{"formula": "GaSb, doped with 10^18.4 cm⁻³ Be, grown at 450 °C with anion share 0.55", "xc": "Our DFT code (r²SCAN)", "remark": "in holes, at the solubility limit", "log10 of the maximum achievable doping in cm⁻³": 20.18}
{"formula": "solid solution of 25 mol% MoS2 in WS2, Nb-doped at a level of 10^20.62 cm⁻³, grown under hydrogen (10^−4 bar, 1000 °C, anion share 1) and thermally annealed at 675 °C", "xc": "Our DFT code (r²SCAN)", "remark": "hydrogen from H2 or its compound with the anion, whichever gives it the lower chemical potential; in holes, at the solubility limit", "log10 of the maximum achievable doping in cm⁻³": 20.63}
{"formula": "BP doped to 10^19.6 cm⁻³ with silicon, grown at 1100 °C in 10^−1 bar of hydrogen with the anion chemical potential a fraction 0 of the way from the anion-poor to the anion-rich limit, and subsequently annealed at 700 °C", "xc": "Our DFT code (r²SCAN)", "remark": "in holes, at the solubility limit", "log10 of the maximum achievable doping in cm⁻³": 19.48}
{"formula": "Na-doped (10^18.8 cm⁻³) SnSe alloyed with 20% SnS and grown at 400 °C with an anion share of 1", "xc": "VASP (PBEsol with hybrid band edges)", "remark": "in holes, at the solubility limit", "log10 of the maximum achievable doping in cm⁻³": 19.83}
{"formula": "gallium-doped Ge–50% Si alloy grown at 700 °C with a dopant concentration of 10^20 cm⁻³", "xc": "VASP (PBEsol with hybrid band edges)", "remark": "in holes, at the solubility limit", "log10 of the maximum achievable doping in cm⁻³": 19.88}
{"formula": "ZnTe doped to 10^16 cm⁻³ with sodium, grown at 1000 °C in 10^−1 bar of hydrogen with the anion chemical potential a fraction 1 of the way from the anion-poor to the anion-rich limit, and subsequently annealed at 500 °C", "xc": "VASP (PBEsol)", "remark": "in holes, at the solubility limit", "log10 of the maximum achievable doping in cm⁻³": 19.61}
{"formula": "4H polytype of SiC containing 10^20.5 Al atoms/cm³ and 10^17.2 Sn atoms/cm³ as dopants after growth at 2200 °C in a 10^−1 bar hydrogen ambient with anion share 1", "xc": "HSE06 defect energies in mass action", "remark": "hydrogen from H2 or its compound with the anion, whichever gives it the lower chemical potential; in holes, at the solubility limit", "log10 of the maximum achievable doping in cm⁻³": 19.38}
{"formula": "Cd-doped GaSe (10^18 cm⁻³) grown at 800 °C with an anion share of 0.5", "xc": "VASP (PBEsol)", "remark": "in holes, at the solubility limit", "log10 of the maximum achievable doping in cm⁻³": 18.62}
{"formula": "CdTe with 25% ZnTe, doped with 10^17.4 cm⁻³ As, grown at 420 °C with anion share 0.2", "xc": "VASP (PBEsol)", "remark": "in holes, at the solubility limit", "log10 of the maximum achievable doping in cm⁻³": 18.86}
{"formula": "AlP with 45% GaP, doped with 10^20.3 cm⁻³ Be, grown at 950 °C with anion share 0.6 and 10^−1 bar of hydrogen, annealed at 475 °C", "xc": "VASP (PBEsol with hybrid band edges)", "remark": "in holes, at the solubility limit", "log10 of the maximum achievable doping in cm⁻³": 18.13}
{"formula": "Na-doped SnS (10^18.6 cm⁻³) grown at 400 °C with an anion share of 0.7", "xc": "Our DFT code (r²SCAN)", "remark": "in holes, at the solubility limit", "log10 of the maximum achievable doping in cm⁻³": 20.32}
{"formula": "GaSb, doped with 10^19 cm⁻³ Zn, grown at 450 °C with anion share 0.5", "xc": "VASP (PBEsol)", "remark": "in holes, at the solubility limit", "log10 of the maximum achievable doping in cm⁻³": 20.52}
{"formula": "diamond (C) containing 10^20.1 B atoms/cm³ after growth at 1700 °C", "xc": "HSE (25% exact exchange, 33% in cubic BN) defect energies in mass action", "remark": "in holes, at the solubility limit", "log10 of the maximum achievable doping in cm⁻³": 18.43}
{"formula": "As-doped CdTe (10^17.6 cm⁻³) grown at 500 °C with an anion share of 0.1", "xc": "HSE (33% exact exchange) defect energies in mass action", "remark": "in holes, at the solubility limit", "log10 of the maximum achievable doping in cm⁻³": 17.10}
{"formula": "4H polytype of SiC containing 10^18.4 Al atoms/cm³ and 10^17.2 Sn atoms/cm³ as dopants after growth at 2200 °C in a 10^−1 bar hydrogen ambient with anion share 1", "xc": "Our DFT code (r²SCAN)", "remark": "hydrogen from H2 or its compound with the anion, whichever gives it the lower chemical potential; in holes, at the solubility limit", "log10 of the maximum achievable doping in cm⁻³": 20.65}
{"formula": "SnO, doped with 10^17.5 cm⁻³ Tl, grown at 400 °C with anion share 1", "xc": "VASP (PBEsol with hybrid band edges)", "remark": "in holes, at the solubility limit", "log10 of the maximum achievable doping in cm⁻³": 18.72}